{"compound": "transfer of one O atom from adsorbed CH3C(O)2CHC(CH3)O to the Ir(211) surface to leave adsorbed acetylacetonate", "system": "acac: acetylacetonate", "method": "optB88-vdW//rev-vdW-DF2", "remark": "not checked against measurements", "ΔE of reaction with adsorbates at infinite separation [eV]": -1.19}
{"compound": "reaction NH2* + O* → NH* + OH* on the Ru(0001) surface", "method": "rev-vdW-DF2", "remark": "not checked against measurements", "ΔE of reaction with adsorbates at infinite separation [eV]": 0.05}
{"compound": "H-terminated Si(001)-(2×1) with rebonded SB steps", "system": "reaction Cl(g) + H* → HCl(g) (abstraction by a radical) at a surface Si atom that is rebonded to a step, 4.73 nm² cell", "method": "RPBE//r2SCAN+rVV10", "remark": "not checked against measurements; the path is probably at a poor site", "energy of the separated products relative to the separated reactants [eV]": -1.13, "energy of reaction from isolated reactants to adsorbed products, before any product desorbs [eV]": -1.16, "energy cost of desorbing the gaseous product from the surface [eV]": 0.02}
{"compound": "model native oxide of W: a-WO3, 4.1 OH nm⁻²", "system": "reaction Ru(cymene)(chd) → C16H21Ru* + H* (by C-H scission; Ru(cymene)(chd) = (1,3-cyclohexadiene)(p-cymene)ruthenium), 1.46 nm² cell", "method": "r2SCAN+rVV10", "remark": "not checked against measurements; one patch of a glass that a learned potential made", "final-state energy with products adsorbed, relative to reactants at infinite separation [eV]": -0.10}
{"compound": "amorphous Si3N4 with 4.3 NH2 and 4.3 NH per nm²", "system": "reaction [CHO2]* + Mo(CO)6 → [CHO2]Mo(CO)5* + CO at a full inhibitor layer of HCOOH (bound by HCOOH + NH2* → CHO2* + NH3; 4.3 per nm²), 1.16 nm² cell", "method": "r2SCAN+rVV10", "remark": "not checked against measurements; its edge-sharing tetrahedra may be unusually reactive; one patch of a glass that a learned potential made; the separated products may be too high; the slab has a lower form", "reaction energy between isolated reactants and isolated products [eV]": 0.50}
{"compound": "bond scission in adsorbed CH2CH yielding C2H2* + H* on the Ni/Si termination of NiSi(010) (Miller indices for b < a < c)", "method": "rev-vdW-DF2", "remark": "not checked against measurements", "ΔE of reaction with adsorbates at infinite separation [eV]": -0.05}
{"compound": "the reaction CN* → C* + N* on Rh(111) precovered with 4.0 C per nm²", "system": "1.01 nm² cell", "method": "RPBE//rev-vdW-DF2", "remark": "not checked against measurements; the layer rearranges into a higher form than its reference, and a lower one may exist", "ΔE of reaction with adsorbates at infinite separation [eV]": 0.33}
{"compound": "amorphous SiO2 film surface with an areal OH density of 4.1/nm²", "system": "reaction Mo(CO)6 → Mo(CO)5* + CO at a full inhibitor layer of butyltrihydroxysilane (bound by Si(nBu)(OH)3 + H* → SiC4H11O2* + H2O; 2.8 per nm²), less one molecule per cell,, 1.45 nm² cell", "method": "optB88-vdW//r2SCAN+rVV10", "remark": "not checked against measurements; one patch of a glass that a learned potential made; the slab has a lower form", "final-state energy with products adsorbed, relative to reactants at infinite separation [eV]": 0.10}